Computed values

Calculations on interstitial N in 3C-SiC (space group F-43m) (3C polytype, charge 0, C2v symmetry, local vibrational mode: the highest of 4, mainly a stretch of C-N) with RPBE at r²SCAN's lattice yield a harmonic wavenumber of 1295 cm^-1.
With PBEsol, we obtain for the band of the antisymmetric deformation of CH3 bonded to Si (4 modes per cell) at the reacting site after the step O-H* + SiMe3(OEt) → O-SiMe2(OEt)* + CH4 on amorphous SiO2 with 4.1 OH/nm² (1.5 nm² supercell) (remark: such values missed their lab check in r2SCAN+rVV10; one small patch, and a learned potential made the glass; the product may have lower forms) an ω_harm (intensity-weighted mean) of 1382 cm^-1.
With r²SCAN+rVV10, we obtain for the band of the scissor of NH2 bonded to Si (2 modes per cell) at the reacting site after the step N-H* + SiPh(OMe)3 → N-SiPh(OMe)2* + MeOH on β-Si3N4(0001) with 6.0 NH2 and 6.0 NH per nm² (1.5 nm² cell) (remark: such values missed their lab check in r2SCAN+rVV10; the product may have lower forms) an ω_harm (intensity-weighted mean) of 1526 cm^-1 and a harmonic vibrational frequency upon H-to-D isotopic substitution of 1145 cm^-1.
Calculations on the V_S-N_S complex in tungstenite (WS2) (space group P6_3/mmc, No. 194) (2H polytype, at the measured lattice, charge +1, C3v symmetry, local vibrational mode: the 2nd highest of 2) with RPBE yield a harmonic wavenumber of 504 cm^-1.
Calculations on the S_N-Cd_Ga complex in GaN (charge 0, Cs symmetry, local vibrational mode: the highest of 3, in a phonon gap) with RPBE at r²SCAN's lattice (remark: its lab check passed, but had no case like this) yield a harmonic wavenumber of 422 cm^-1.
Calculations on the band of the symmetric C-H stretch of CH3 bonded to C (2 modes per cell) at the reacting site before the step O-SiH2(NEt2)* + H2O → O-SiH2(OH)* + HNEt2 (earlier: SiH2(NEt2)2 binds at O-H and loses NEt2 as HNEt2) on amorphous InGaZnO4 with 6.9 OH/nm² (1.2 nm² supercell) with r²SCAN+rVV10 (remark: such values missed their lab check in r2SCAN+rVV10; one small patch, and a learned potential made the glass) yield an ω_harm (intensity-weighted mean) of 3017 cm^-1, a 0→1 transition wavenumber (Morse oscillator estimate) of 2890 cm^-1 and a harmonic vibrational frequency upon H-to-D isotopic substitution of 2167 cm^-1.
With HSE06 at r²SCAN's lattice, we obtain for Ga on Al's site next to Si on Al's site in θ-Al2O3 (space group C2/m) (charge -1, C1 symmetry, local vibrational mode: the only one, mainly a stretch of O-Si) (remark: its lab check passed, but had no case like this) a harmonic wavenumber of 1052 cm^-1.
With r²SCAN+rVV10, we obtain for the band of the bend of OH bonded to Hf (one mode per cell) at the reacting site before the step O-H* + RuCp2 → O-Ru(C5H5)* + CpH on hydroxylated (-111) face of monoclinic-phase HfO2 with singly coordinated OH at 2.3 nm⁻² and bridging OH at 2.3 nm⁻² (1.3 nm² supercell) (remark: such values missed their lab check in r2SCAN+rVV10) a harmonic wavenumber of 691 cm^-1.
With r²SCAN+rVV10, we obtain for the band of the C-H stretch of CH3 bonded to three Mo (one mode per cell) at the reacting site after the step OMe* → O* + CH3* (earlier: OMe is adsorbed alone) on Mo(110) with no preadsorbed species (1.1 nm² supercell) (remark: such values missed their lab check in r2SCAN+rVV10; the product may have lower forms) a harmonic wavenumber of 3033 cm^-1, a 0→1 transition wavenumber (Morse oscillator estimate) of 2901 cm^-1 and a harmonic vibrational frequency upon H-to-D isotopic substitution of 2228 cm^-1.
With r²SCAN+rVV10, we obtain for the band of the rock of SH2 bonded to Zn (mixed with the wag of SH2 bonded to Zn; the lower in wavenumber of 2 such; one mode per cell) at the reacting site after the step S-H* + HfCl4 → S-HfCl3* + HCl on mixed adlayer of H2S, SH and H on sphalerite-structure ZnS(110), formed by adsorbing one molecule per top-layer Zn and dissociating a third of the molecules (1.2 nm² supercell) (remark: the product may have lower forms) a harmonic wavenumber of 581 cm^-1 and a harmonic vibrational frequency upon H-to-D isotopic substitution of 416 cm^-1.
With HSE06 at r²SCAN's lattice, we obtain for the H_i-H_i complex in C-type Y2O3 (charge 0, C1 symmetry, local vibrational mode: the highest of 6, mainly a stretch of O-H) (remark: the structure may be metastable in r2SCAN) a harmonic wavenumber of 3502 cm^-1.
With PBEsol, we obtain for the band of the antisymmetric Rh-O stretch of O bonded to C and three Rh (mixed with the skeletal bend at Rh bonded to O and 9 Rh; the higher in wavenumber of 2 such; one mode per cell) at the reacting site before the step OMe* + H* → MeOH (earlier: MeOH dissociates at a bond to H) on Rh(111) with no preadsorbed species (1.0 nm² supercell) (remark: such values missed their lab check in r2SCAN+rVV10) a harmonic wavenumber of 350 cm^-1.